At the rev-vdW-DF2 level, the elementary step CH3I* + * → CH3* + I* on Pt(111) shows a length of the breaking C-I bond in the transition state of 2.67 angstrom, a ν‡ (magnitude of the imaginary frequency, fixed slab) of 388 cm-1, a net Bader charge of the adsorbate at the transition state of 0.33 e and a ZPE correction to Ea,fwd of -0.08 eV.